DFT results

Task: estimate the HSE06 result for O-deficient site (V_O) with added H close to the a-Al$_{2}$O$_{3}$/a-In$_{3}$GaZn$_{2}$O$_{8}$ interface (5.2 Å into the amorphous Al2O3 from interface 1) (remark: one site in one model; the defect moves or rebonds away from this site; a lower state of another sort isn't counted; a lower structure may be missing; the passivant doesn't stay bonded at the defect; includes a wider rearrangement of the stack; not checked against measurements).
Answer: binding energy (positive if bound) relative to interstitial H 5.8 Å into the amorphous Al2O3 (Fermi level at the VBM of amorphous In3GaZn2O8) 0.57 eV and binding energy (positive if bound) relative to interstitial H 5.8 Å into the amorphous Al2O3 (Fermi level at the CBM of amorphous In3GaZn2O8) 0.57 eV